Compound	Symmetry	Case	Method	CO adsorption energy (HSE06) [eV]
Ca$_2$TiPt$_7$P$_3$ (0 0 1) surface	I-4m2, #119	slab: large	the study of adsorption in HSE06 (starting from r2SCAN's structures)	-1.459
Zn$_4$Se$_3$S (11-20) surface	R3m, #160	-	the study of adsorption in HSE06 (starting from r2SCAN's structures)	-0.23
CdMnI$_4$ (1 0 0) surface	C2/m, #12	-	the study of adsorption in HSE06 (starting from r2SCAN's structures)	0.00
MoAlGe (2-1-11) surface	P3$_2$12, #153	-	the study of adsorption in HSE06 (starting from r2SCAN's structures)	-2.028